First-principles data

Task: estimate the r²SCAN result for Ba2CoCuN in P4/mmm.
Answer: absorptive part of the interband relative permittivity at 0.5 eV 11, absorptive part of the interband relative permittivity at 0.75 eV 18, absorptive part of the interband relative permittivity at 1 eV 11, absorptive part of the interband relative permittivity at 1.25 eV 16, absorptive part of the interband relative permittivity at 1.5 eV 11 and absorptive part of the interband relative permittivity at 2 eV 13

Q: What does r²SCAN+rVV10 give for Ba2Cu3AgSb4 in P-4m2?
A: The absorptive part of the interband relative permittivity at 3 eV is 16 and the absorptive part of the interband relative permittivity at 5 eV is 7.4.

Q: What does r²SCAN give for tetragonal Ga3InPd4Sr2 in P-4m2?
A: The absorptive part of the interband relative permittivity at 0.5 eV is 92, the absorptive part of the interband relative permittivity at 0.75 eV is 56, the absorptive part of the interband relative permittivity at 1 eV is 34, the absorptive part of the interband relative permittivity at 1.25 eV is 24, the absorptive part of the interband relative permittivity at 1.5 eV is 20 and the absorptive part of the interband relative permittivity at 2 eV is 8.8.

Task: estimate the r²SCAN result for SmNiGa in Pnma.
Answer: absorptive part of the interband relative permittivity at 3 eV 12 and absorptive part of the interband relative permittivity at 5 eV 6.8

Q: What does r²SCAN give for orthorhombic AuSr2 in Cmc21?
A: The absorptive part of the interband relative permittivity at 3 eV is 2.5 and the absorptive part of the interband relative permittivity at 5 eV is 3.9.

Q: What does r²SCAN give for tetragonal SnPd2Tb2 in P4/mbm?
A: The absorptive part of the interband relative permittivity at 0.5 eV is 52, the absorptive part of the interband relative permittivity at 0.75 eV is 50, the absorptive part of the interband relative permittivity at 1 eV is 35, the absorptive part of the interband relative permittivity at 1.25 eV is 22, the absorptive part of the interband relative permittivity at 1.5 eV is 16 and the absorptive part of the interband relative permittivity at 2 eV is 16.

Task: estimate the r²SCAN result for YIr3Si2 in Imma.
Answer: absorptive part of the interband relative permittivity at 0.5 eV 46, absorptive part of the interband relative permittivity at 0.75 eV 19, absorptive part of the interband relative permittivity at 1 eV 18, absorptive part of the interband relative permittivity at 1.25 eV 19, absorptive part of the interband relative permittivity at 1.5 eV 19 and absorptive part of the interband relative permittivity at 2 eV 16

Task: estimate the r²SCAN result for orthorhombic Al2Au7Cu2 in Immm.
Answer: absorptive part of the interband relative permittivity at 0.5 eV 83, absorptive part of the interband relative permittivity at 0.75 eV 55, absorptive part of the interband relative permittivity at 1 eV 30, absorptive part of the interband relative permittivity at 1.25 eV 28, absorptive part of the interband relative permittivity at 1.5 eV 19 and absorptive part of the interband relative permittivity at 2 eV 10

Task: estimate the r²SCAN result for monoclinic Au4Pd in C2/m.
Answer: absorptive part of the interband relative permittivity at 0.5 eV 38, absorptive part of the interband relative permittivity at 0.75 eV 17, absorptive part of the interband relative permittivity at 1 eV 8.9, absorptive part of the interband relative permittivity at 1.25 eV 10, absorptive part of the interband relative permittivity at 1.5 eV 12 and absorptive part of the interband relative permittivity at 2 eV 13

Task: estimate the r²SCAN result for tetragonal Ga4RuNi3Y2 in P-4m2.
Answer: absorptive part of the interband relative permittivity at 0.5 eV 82, absorptive part of the interband relative permittivity at 0.75 eV 49, absorptive part of the interband relative permittivity at 1 eV 36, absorptive part of the interband relative permittivity at 1.25 eV 30, absorptive part of the interband relative permittivity at 1.5 eV 22 and absorptive part of the interband relative permittivity at 2 eV 16

Task: estimate the r²SCAN result for monoclinic NbHfY2N4 in P2/m.
Answer: absorptive part of the interband relative permittivity at 0.5 eV 36, absorptive part of the interband relative permittivity at 0.75 eV 23, absorptive part of the interband relative permittivity at 1 eV 30, absorptive part of the interband relative permittivity at 1.25 eV 20, absorptive part of the interband relative permittivity at 1.5 eV 10 and absorptive part of the interband relative permittivity at 2 eV 5.3

Q: What does r²SCAN give for orthorhombic ZnAgLa in Imm2?
A: The absorptive part of the interband relative permittivity at 3 eV is 7.5 and the absorptive part of the interband relative permittivity at 5 eV is 5.0.

Task: estimate the r²SCAN result for rhombohedral Sc2SbP in R-3m.
Answer: absorptive part of the interband relative permittivity at 3 eV 16 and absorptive part of the interband relative permittivity at 5 eV 7.8

Task: estimate the r²SCAN result for tetragonal NiV2Si in P4/mmm.
Answer: absorptive part of the interband relative permittivity at 3 eV 16 and absorptive part of the interband relative permittivity at 5 eV 13

Q: What does r²SCAN give for tetragonal SnCuCa2 in P4/mmm?
A: The absorptive part of the interband relative permittivity at 0.5 eV is 46, the absorptive part of the interband relative permittivity at 0.75 eV is 30, the absorptive part of the interband relative permittivity at 1 eV is 16, the absorptive part of the interband relative permittivity at 1.25 eV is 14, the absorptive part of the interband relative permittivity at 1.5 eV is 11 and the absorptive part of the interband relative permittivity at 2 eV is 13.

Q: What does r²SCAN give for rhombohedral Cu2IrSr in R3m?
A: The absorptive part of the interband relative permittivity at 3 eV is 9.1 and the absorptive part of the interband relative permittivity at 5 eV is 4.6.

Task: estimate the r²SCAN result for hexagonal ZnPd5Sc3 in P63/mcm.
Answer: absorptive part of the interband relative permittivity at 0.5 eV 93, absorptive part of the interband relative permittivity at 0.75 eV 49, absorptive part of the interband relative permittivity at 1 eV 27, absorptive part of the interband relative permittivity at 1.25 eV 15, absorptive part of the interband relative permittivity at 1.5 eV 11 and absorptive part of the interband relative permittivity at 2 eV 11

Task: estimate the r²SCAN result for rhombohedral Sc8As3PSe3 in R-3m.
Answer: absorptive part of the interband relative permittivity at 3 eV 11 and absorptive part of the interband relative permittivity at 5 eV 8.1

Q: What does r²SCAN+rVV10 give for monoclinic Mo6AgTe6 in C2/m?
A: The absorptive part of the interband relative permittivity at 0.5 eV is 2.0, the absorptive part of the interband relative permittivity at 0.75 eV is 4.3, the absorptive part of the interband relative permittivity at 1 eV is 4.5, the absorptive part of the interband relative permittivity at 1.25 eV is 8.8, the absorptive part of the interband relative permittivity at 1.5 eV is 10 and the absorptive part of the interband relative permittivity at 2 eV is 15.

Task: estimate the r²SCAN result for Mo2Fe3Ge in R-3m.
Answer: absorptive part of the interband relative permittivity at 3 eV 21 and absorptive part of the interband relative permittivity at 5 eV 9.7

Task: estimate the r²SCAN result for monoclinic Ag8Cu in C2/m.
Answer: absorptive part of the interband relative permittivity at 0.5 eV 11, absorptive part of the interband relative permittivity at 0.75 eV 2.8, absorptive part of the interband relative permittivity at 1 eV 1.1, absorptive part of the interband relative permittivity at 1.25 eV 0.58, absorptive part of the interband relative permittivity at 1.5 eV 0.33 and absorptive part of the interband relative permittivity at 2 eV 0.31

Task: estimate the r²SCAN result for hexagonal V6YGe6 in P6/mmm.
Answer: absorptive part of the interband relative permittivity at 3 eV 14 and absorptive part of the interband relative permittivity at 5 eV 16

Q: What does r²SCAN give for Sr2Au3 in R-3m?
A: The absorptive part of the interband relative permittivity at 0.5 eV is 40, the absorptive part of the interband relative permittivity at 0.75 eV is 31, the absorptive part of the interband relative permittivity at 1 eV is 28, the absorptive part of the interband relative permittivity at 1.25 eV is 18, the absorptive part of the interband relative permittivity at 1.5 eV is 17 and the absorptive part of the interband relative permittivity at 2 eV is 6.1.

Task: estimate the r²SCAN result for orthorhombic AuPd3La4 in Pmm2.
Answer: absorptive part of the interband relative permittivity at 0.5 eV 48, absorptive part of the interband relative permittivity at 0.75 eV 29, absorptive part of the interband relative permittivity at 1 eV 20, absorptive part of the interband relative permittivity at 1.25 eV 17, absorptive part of the interband relative permittivity at 1.5 eV 16 and absorptive part of the interband relative permittivity at 2 eV 14

Q: What does r²SCAN give for monoclinic MoZr5N6 in C2/m?
A: The absorptive part of the interband relative permittivity at 0.5 eV is 6.4, the absorptive part of the interband relative permittivity at 0.75 eV is 9.4, the absorptive part of the interband relative permittivity at 1 eV is 36, the absorptive part of the interband relative permittivity at 1.25 eV is 56, the absorptive part of the interband relative permittivity at 1.5 eV is 42 and the absorptive part of the interband relative permittivity at 2 eV is 16.

Task: estimate the r²SCAN result for rhombohedral SrYB2O6 in R-3.
Answer: absorptive part of the interband relative permittivity at 0.5 eV 0.09, absorptive part of the interband relative permittivity at 0.75 eV 0.50, absorptive part of the interband relative permittivity at 1 eV 2.6, absorptive part of the interband relative permittivity at 1.25 eV 3.6, absorptive part of the interband relative permittivity at 1.5 eV 2.7 and absorptive part of the interband relative permittivity at 2 eV 0.99

Q: What does r²SCAN give for tetragonal Al5RuZr in P4/mmm?
A: The absorptive part of the interband relative permittivity at 3 eV is 12 and the absorptive part of the interband relative permittivity at 5 eV is 10.

Q: What does r²SCAN give for orthorhombic ZnCuPt2Sc2 in Ibam?
A: The absorptive part of the interband relative permittivity at 0.5 eV is 47, the absorptive part of the interband relative permittivity at 0.75 eV is 43, the absorptive part of the interband relative permittivity at 1 eV is 40, the absorptive part of the interband relative permittivity at 1.25 eV is 29, the absorptive part of the interband relative permittivity at 1.5 eV is 22 and the absorptive part of the interband relative permittivity at 2 eV is 20.

Task: estimate the r²SCAN+rVV10 result for PtSnS3 in Pnma.
Answer: absorptive part of the interband relative permittivity at 0.5 eV 2.0, absorptive part of the interband relative permittivity at 0.75 eV 2.4, absorptive part of the interband relative permittivity at 1 eV 8.4, absorptive part of the interband relative permittivity at 1.25 eV 13, absorptive part of the interband relative permittivity at 1.5 eV 13 and absorptive part of the interband relative permittivity at 2 eV 10

Task: estimate the r²SCAN+U result for cubic MoCdTl2F6 in Fm-3m.
Answer: absorptive part of the interband relative permittivity at 0.5 eV 0.00, absorptive part of the interband relative permittivity at 0.75 eV 1.0, absorptive part of the interband relative permittivity at 1 eV 14, absorptive part of the interband relative permittivity at 1.25 eV 3.5, absorptive part of the interband relative permittivity at 1.5 eV 1.4 and absorptive part of the interband relative permittivity at 2 eV 1.8

Task: estimate the r²SCAN result for orthorhombic ZnNiY in Pmma.
Answer: absorptive part of the interband relative permittivity at 3 eV 11 and absorptive part of the interband relative permittivity at 5 eV 5.2

Task: estimate the r²SCAN result for Ba5Al5Ge in P-6m2.
Answer: absorptive part of the interband relative permittivity at 3 eV 15 and absorptive part of the interband relative permittivity at 5 eV 4.1